Calculated properties

| compound | system | method | remark | isotropic ¹⁸³W hyperfine coupling a [MHz] |
|---|---|---|---|---|
| m-hafnium oxide | nearest-neighbor Sr_Hf–W_Hf pair, charge -1, spin 1/2, about C1 symmetry, nucleus: W with 7 O at 1.88 to 2.23 Å, part of the defect and with the most spin | PBEsol on HSE06 geometries | transition-metal guests' couplings missed their lab check; much of the isotropic part may be the PAW potential's error; the PAW potential made test molecules' isotropic parts too large; the orbital term is left out, and may be large; the isotropic part lacks core polarization | -115 |